Simulation summary

MgCdTe2 [P-4m2] was studied in r²SCAN+rVV10, where its minimum magnesium–tellurium bond distance d_min equals 2.78 Å and its minimum cadmium–tellurium bond distance d_min equals 2.83 Å.
Within r2SCAN meta-GGA, a neutral Ru vacancy in TiRuP [P-62m] (Ru-rich) is found to have a formation energy before geometry optimization of 1.60 eV and a change in net magnetic moment of 0.0 μ_B.
A Cl substitutional on O in AgNb3O8 [Ibam] (on the 8j site with fractional coordinates 0.01, 0.17, 0) was studied in r²SCAN with HSE06 band edges (remark: further charges may be stable), where its unpaired electron number in the q = +1 state equals 0.00 and its unpaired electron number in the q = 0 state equals 1.
Within r2SCAN meta-GGA, a P–F defect pair (P(C)–F(C)) in 4H-SiC (remark: F_C–P_C(+4) may not be converged) is found to have a metastable trap level Et − Ev (3+/4+) of 0.06 eV.
Interstitial Sb diffusion in θ-Al2O3 (q = -1) was studied in HSE06 hybrid DFT, where its Em along [0 1 0] equals 0.32 eV.
The (111) surface of Sr2CaSnTe4 [P2/m] (Sr2CaSnTe4-terminated, with Sr2CaSnTe4 beneath) was studied in r²SCAN+rVV10, where its surface energy γ equals 0.40 J m-2.
Within r²SCAN with HSE06 band edges, a C substitutional on As in ZnAlAsS [R3m] (optimal growth conditions for forming the defect) is found to have a ΔEf(q = 0) with the Fermi energy at the VBM of 2.14 eV and a ΔEf(q = -1) with the Fermi energy at the VBM of 2.22 eV.
The (110) surface of Ag2Zn2F7 [Fd-3m] (terminated by half a plane of AgZn, with 2 F beneath) was studied in r2SCAN meta-GGA, where its shift of the outer Ag atoms toward the vacuum, relative to the slab midplane equals 0.43 Å and its shift of the outer Zn atoms toward the vacuum, relative to the slab midplane equals -0.13 Å.